Task: estimate the SevenNet-0 (machine-learned potential) result for Sr3SiO (001) in Pnma, orthorhombic (10.6 Å slab) (remark: doubtful).
Answer: surface energy 0.25 J/m²

Q: What does r²SCAN+rVV10 give for a neutral Te vacancy (site 1 of 4) in TiMo2Se2Te4 in P3m1 (36-atom cell) (remark: doubtful: the moment doesn't fit the electron count, so bands are partly filled on this k-mesh)?
A: The net spin moment of the cell is 0.696 μB and the largest spin moment on one atom is 0.077 μB.

Task: estimate the AM05 result for substitutional iridium on the iron site (Ir_Fe) (8-fold site) in xifengite (Fe5Si3) (1 out of 20) (remark: doubtful: it includes the strain energy of another functional's geometry).
Answer: substitution energy 0.76 eV

Task: estimate the r²SCAN result for Pt2Ni5 in I4/mmm, tetragonal.
Answer: magnetic moment 0.60 μB per atom

Task: estimate the r²SCAN result for neutral antisite copper on the silver sublattice (Cu_Ag) (12-fold site) in AgCu2 in C2/m, monoclinic (Ag-rich environment, 36 atoms per supercell).
Answer: formation energy 0.31 eV

Task: estimate the r²SCAN result for BaYPt2P2 in P-3m1, trigonal.
Answer: density of states within about 0.4 eV of the Fermi level 0.297 states/eV per atom

Task: estimate the HSE06 result for a neutral Cu vacancy in Ru3CuAl4 in Pmmm (32-atom cell, from the pure elements) (remark: doubtful: it includes the strain energy of another functional's geometry).
Answer: formation energy 1.22 eV

Q: What does PBEsol give for YGeBi (001) in Cmcm, orthorhombic (10.4 Å slab)?
A: The density of states within about 0.2 eV of the Fermi level is 0.467 states/eV per atom.

Task: estimate the PBEsol result for Fe2RhPd in P4/mmm, tetragonal.
Answer: lattice constant a 2.700 Å and lattice constant c 7.073 Å

Q: What does HSE06 give for the (100) surface of GdCuGa3 in I4mm (6.1 Å film) (remark: doubtful: it includes the strain energy of another functional's geometry)?
A: The surface energy is 1.18 J/m².

Task: estimate the PBEsol result for a neutral rhodium vacancy (V_Rh) (11-fold site) in SrRh6GeAs3 in P-6m2, hexagonal (33-atom supercell).
Answer: density of states within about 0.4 eV of the Fermi level 0.461 states/eV per atom

Task: estimate the EAM (force field) result for TiCoAl2 in R3m, rhombohedral (remark: doubtful: it relaxed to a cell whose proportions differ from the given one's by over 8%).
Answer: volume 15.5 Å³ per atom